Computed values

H_i near the a-HfO2/a-In3GaZn2O8 interface, 3.0 Å into the amorphous In3GaZn2O8 from interface 1, bonded to 1 O at charge +1, bonded to 1 Ga + 1 In at charge -1 by hybrid DFT (HSE06) (remark: one site in one model; a metastable level; the glass itself may hold the carrier; this method missed its lab check) -> transition level above valence band of amorphous In3GaZn2O8 (0/-1) 1.42 eV, transition level below conduction band of amorphous In3GaZn2O8 (0/-1) 0.84 eV, transition level above valence band of amorphous HfO2 (0/-1) 1.72 eV, transition level below conduction band of amorphous HfO2 (0/-1) 3.83 eV